Simulation summary

Ir (Fm-3m), solute Co on the (111) surface, unreconstructed, with the B step (close-packed, with a triangular microfacet), on the vicinal (332) surface with terraces 12.5 Å wide, one Co per 8.1 Å of step | RPBE on rescaled PBEsol geometries (remark: the same calculation in r2SCAN+rVV10 missed its lab check) | step-edge binding energy Eb (most favourable terrace site to most favourable step site, positive for attraction to the step): 0.29 eV | change in step energy per unit length on moving Co from the terrace to the step: -35 meV/Å | log10 of the step-to-terrace site occupancy ratio (most stable site of each, dilute Boltzmann estimate at 25 °C): 4.9 | log10 of the step-to-terrace site occupancy ratio (most stable site of each, dilute Boltzmann estimate at 200 °C): 3.1 | log10 of the step-to-terrace site occupancy ratio (most stable site of each, dilute Boltzmann estimate at 400 °C): 2.2
4H-SiC (P63mc), Mg on Si's site next to Mg on Si's site, on the hexagonal site of Si and the quasi-cubic site of Si, net spin 2 μB at charge 0 and 3 μB at charge -1, in a metastable form at charge 0 | HSE (remark: may be a broken-symmetry spin state; the spin is unsure) | offset ΔQ of the potential energy curve minima for charge states 0 and -1: 0.73 amu^½ Å | max. atomic displacement, 0/-1: 0.08 Å
beta-Si3N4 (P63/m), P on Si's site next to a vacancy of N, on the N site with 3 Si neighbours at a mean 1.74 Å, net spin 0 μB at charge 0 and 1 μB at charge -1 | HISS (remark: one charge is never the lowest (negative U); such values missed their lab check) | full width at half maximum of the emission band at 0 K for hole capture at charge -1: 0.66 eV
adsorbate-free GaAs(110), reaction AsH2C(CH3)3(g) → AsHC(CH3)3* + H* (dissociative adsorption; AsHC(CH3)3 goes to the Ga atom and H to the As atom) at two top atoms that face each other across a trough (bare Ga and bare As), 1.35 nm² surface cell | r²SCAN+rVV10 | transition-state interatomic distance of the As–Ga bond made in the reaction: 2.47 Å | transition-state interatomic distance of the H–As bond made in the reaction: 1.67 Å | transition-state interatomic distance of the As–H bond broken in the reaction: 2.03 Å | lower bound on the imaginary vibrational wavenumber of the transition state: 205 cm-1
bare β-Mo2N(001), etch step Cl2(g) → 2 Cl (each on 2 Mo) (Cl2 breaking its Cl-Cl bond), 1.44 nm² cell | r²SCAN+rVV10 (remark: not checked against measurements; no saddle was found; r2SCAN+rVV10's magnetism here may be an artefact; the surface is metastable, as it has a lower form) | ETS − EIS: 0.00 eV
B on a lattice site of the Σ5 (210) symmetric tilt boundary with [001] tilt axis in diamond-cubic Si, substituting at Si site lying 3.6 Å from the boundary plane, total charge 0, one solute atom per 0.99 nm² | r²SCAN (remark: not checked against measurements; a carrier is delocalized, so it depends on the cell's size) | segregation energy ΔE_seg from a bulk Si substitutional site (negative if bound): 0.05 eV
Ru at the Σ5 (210)[001] symmetric tilt grain boundary in bcc W, substituting on the most compressed W site, one solute atom per 0.90 nm² | r²SCAN (remark: this method missed its lab check) | segregation energy ΔE_seg from a bulk W substitutional site (negative if bound): -1.05 eV
freestanding 2H-phase WS₂ monolayer with one S atom replaced by C under 2% in-plane biaxial compression | HSE (remark: not checked against measurements) | formation energy when neutral (from graphite and α-S): 3.97 eV